Calculated properties

Ni2Ag2In5Bi (P3m1), (11-20) surface, 4.5 Å film; LDA; E_vac − EF 4.28 eV
InNbO3, point defect V(In)[0] in a sheet, 30-site supercell; HSE06; electron affinity 4.42 eV
monoclinic Zn2Sn2P3As (C2); LDA; calculated largest Eg near the Fermi energy 0.445 eV; calculated energy gap between occupied and unoccupied states 0.445 eV
ZnVO3 (Cmcm), (010) surface, 5.1 Å film; PBEsol+U+SOC; electron affinity 4.47 eV
trigonal Ca3Cu2Zn2P4 (P-3m1), point defect Sb(P) (3-fold site), 1 out of 12; HSE06; calculated largest Eg near the Fermi energy 0.611 eV; calculated energy gap between occupied and unoccupied states 0.611 eV
orthorhombic Cs2PtBi2 (Cmcm); HSE06; E_form -0.48 eV/atom
rhombohedral Ni2CuAl2 (R3m), (11-20) surface, thickness t = 5.3 Å; HSE06 (remark: doubtful: it includes the strain energy of another functional's geometry); surface energy per unit area 1.61 J m⁻²
monoclinic Al5P2As3 (C2), (100) surface, thickness t = 17.7 Å; LDA (remark: doubtful: it includes the strain energy of another functional's geometry); surface energy per unit area 1.65 J m⁻²
orthorhombic BaMgY2O5 (Immm), (100) surface, thickness t = 3.8 Å; TPSS; calculated lowest direct band-gap energy E_dir 2.786 eV
famatinite-type Cu3AsSe4, point defect Bi(Se), 1 out of 16; SOGGA; mean density of states in a window of roughly ±0.4 eV centred on EF 0.397 states/eV per atom
monoclinic Ni2AuAgSn4 (C2/m); HISS; mean density of states in a window of roughly ±0.4 eV centred on EF 0.316 states/eV per atom
TiNb3C3 (R3m); TM; mean density of states in a window of roughly ±0.2 eV centred on EF 0.550 states/eV per atom
La2AsTe (P4/mmm), (110) surface, 6.3 Å film; AM05; mean density of states in a window of roughly ±0.2 eV centred on EF 0.521 states/eV per atom
D022 titanium trialuminide, point defect Au(Ti), 1 out of 9; r2SCAN-L (remark: doubtful: it includes the strain energy of another functional's geometry); ΔE_sub 1.84 eV
monoclinic Sr2Bi2O2Se3 (C2/m); rev-vdW-DF2; calculated lowest direct band-gap energy E_dir 1.205 eV
tetragonal MgNiIn5 (P4/mmm), point defect Ca(Mg), 1 out of 4; HSE06; mean density of states in a window of roughly ±0.4 eV centred on EF 0.353 states/eV per atom
B2 PdIn, point defect Na(In), 1 out of 16; r2SCAN (remark: doubtful); ΔE_sub 0.36 eV
orthorhombic Ba2SeTe (Pmmn), (010) surface, thickness t = 13.5 Å; HSE06; VBM depth below vacuum 4.65 eV
Pb7SnS6Se2 (P-1); BLYP; calculated largest Eg near the Fermi energy 0.373 eV; calculated energy gap between occupied and unoccupied states 0.373 eV
tetragonal yttrium orthoniobate, (001) surface, thickness t = 8.2 Å; r2SCAN+D3(BJ); surface energy per unit area 1.20 J m⁻²
Pb4Sn2STe5 (P3m1), I substituting for Te (site 3 of 5), 1 in 20; PBEsol (remark: doubtful); ΔE_sub -0.22 eV
Ti8In (I4/mmm), (100) surface, 13.3 Å film; MACE-MPA-0 (machine-learned potential); surface energy per unit area 1.97 J m⁻²
orthorhombic SrZnGa2Sn (Imm2); PET-OMat-S (machine-learned potential) (remark: without LO-TO splitting); highest optical phonon frequency at Γ 203 cm⁻¹
monoclinic Co2Pt2NiAl (C2/m), (010) surface, thickness t = 3.7 Å; PBEsol+DMFT; calculated bandgap energy 0.00 eV